| formula | space group | case | theory | remark | formation energy E_f [eV] |
|---|---|---|---|---|---|
| Pt₄InP | P4/mmm | neutral P-site vacancy, 24-atom cell, chemical potentials of the pure elements | TM | doubtful: it includes the strain energy of another functional's geometry | 3.3 |
| CsAgF3 | Cmmm | neutral F vacancy (site 1 of 2), 30-atom cell, from the pure elements | r2SCAN+SOC | - | 2.2 |
| ZrTiPt₂Si₂ | R3m | neutral Pt-site vacancy (next to 4 Si, 3 Ti and 1 Zr), 24-atom cell, chemical potentials of the pure elements | LDA | - | 3.6 |
| TiCu₃S₄ | I4̄2m | neutral Cu-site vacancy (site 2 of 2), 32-atom cell, chemical potentials of the pure elements | PET-OMat-S (machine-learned potential) | - | 1.3 |
| Cu₇Al | Fm3̄m | neutral Cu-site vacancy (next to 2 Al and 10 Cu), 32-atom supercell, Cu-rich conditions | MS-B86bl | doubtful: it includes the strain energy of another functional's geometry | 1.2 |
| Sb6S4Se2Te3 | - | neutral Sb vacancy (site 5 of 6) in a sheet, 30-atom cell, from the pure elements | HSE06 | doubtful: it includes the strain energy of another functional's geometry | 1.7 |
| Ge₃Sb₂Se₃Te₃ | P1 | neutral Ge-site vacancy (site 2 of 3), 33-atom cell, chemical potentials of the pure elements | PBEsol | doubtful: it includes the strain energy of another functional's geometry | 1.4 |
| cesium strontium fluoride | P4/mbm | neutral Sr on the Cs site, 40-atom cell, chemical potentials of the pure elements | r2SCAN+D3(BJ) | doubtful: it includes the strain energy of another functional's geometry | 1.2 |